Calculations on the model's only Ta atom bonded to four O in the amorphous Ta2O5 in a stack of TiN(001)/amorphous Ta2O5/TiN(001) with PBEsol on r2SCAN geometries (remark: atoms' shifts narrowly missed their lab check; one small model of the interface; the shift's zero is unsure by a few tenths of an eV) yield an initial-state Ta 4f binding-energy shift (relative to the mean line 3 to 5.5 Å from the metal in the amorphous Ta2O5) of -0.84 eV.